crystal	symmetry	case	theory	energy relative to the unstrained cell [meV/atom]	uniaxial stress, positive in tension [GPa]
monoclinic GeSi2N4	P2_1/m	uniaxially strained by +1.6% along [010]	GFN1-xTB (tight binding)	2.718	4.642